* a-In–Ga–Zn–O with cation ratio In:Ga:Zn = 3:1:2, O atom (bonded to 2 Ga and 1 Zn at 1.81 to 1.91 Å), defect-free, quenched sample 4: DFT-r2SCAN (remark: such values missed their lab check; a learned potential made the glass) ¹⁷O QCC (C_Q) 2.40 MHz, quadrupolar asymmetry parameter η_Q 0.58
* amorphous InGaZnO4 (cooled at 270 K/ps), O atom (bonded to 2 In and 1 Ga; 3.51 Å from the defect) at an O vacancy (charge 0; the missing O was bonded to 2 In and 2 Zn; nearest metals Zn at 1.7 Å, In at 1.9 Å, In at 2.1 Å, Zn at 2.6 Å and Zn at 3.2 Å): LAK on r²SCAN geometries (remark: such values missed their lab check; a learned potential made the glass) ¹⁷O QCC (C_Q) 4.61 MHz
* a-In–Ga–Zn–O with cation ratio In:Ga:Zn = 1:1:2, O atom (bonded to 2 In, 1 Ga and 1 Zn; to 2 In and 1 Ga without the defect; 2.70 Å from the defect) at an O vacancy holding two H (charge 0; as two H on metals; the missing O was bonded to 1 In and 3 Zn; nearest metals Zn at 1.8 Å, In at 2.1 Å, Zn at 2.1 Å, Zn at 2.6 Å and Zn at 3.5 Å): DFT-r2SCAN (remark: such values missed their lab check; a learned potential made the glass) ¹⁷O QCC (C_Q) 4.74 MHz, quadrupolar asymmetry parameter η_Q 0.61
* In-Ga-O in the amorphous phase (In:Ga at. ratio 1:1), O atom (bonded to 1 In and 2 Ga; 3.10 Å from the defect) at an O vacancy holding two H (charge 0; as two H on metals; the missing O was bonded to 1 In and 2 Ga; nearest metals Ga at 1.8 Å, In at 2.1 Å, Ga at 2.9 Å, Ga at 3.0 Å and Ga at 3.3 Å): LAK on r²SCAN geometries (remark: such values missed their lab check; a learned potential made the glass; includes a lasting rearrangement of the glass) ¹⁷O QCC (C_Q) 5.29 MHz
* amorphous In-Ga-Zn oxide (In:Ga:Zn = 2:2:1), O atom (bonded to 3 In and 1 Zn; 3.77 Å from the defect) at interstitial H (charge -1; as H on metal; nearest metals Ga at 1.8 Å, Zn at 1.9 Å, In at 2.0 Å, Ga at 3.3 Å and Zn at 3.7 Å): DFT-r2SCAN (remark: such values missed their lab check; a learned potential made the glass; usually not the lowest form at this charge) ¹⁷O QCC (C_Q) 2.40 MHz, quadrupolar asymmetry parameter η_Q 0.33
* a-In–Ga–Zn–O with cation ratio In:Ga:Zn = 4:1:1, O atom (bonded to 3 In and 1 Ga at 1.88 to 2.41 Å), defect-free, quenched sample 1: r²SCAN with semicore states (remark: such values missed their lab check; a learned potential made the glass) ¹⁷O QCC (C_Q) -3.36 MHz